{"compound": "MoBeB", "space_group": "P6₃/mmc, hexagonal", "method": "LDA", "cell volume per atom [A^3/atom]": 9.0}
{"compound": "Ba₂ZnTeO₆", "space_group": "Fm-3m, cubic", "method": "HSE06", "cell volume per atom [A^3/atom]": 13.5}
{"compound": "Ba₃Mg₂", "space_group": "R-3, rhombohedral", "method": "r2SCAN", "cell volume per atom [A^3/atom]": 50.1}
{"compound": "RhPtAl4", "space_group": "P4/mmm", "method": "r2SCAN", "cell volume per atom [A^3/atom]": 16.8}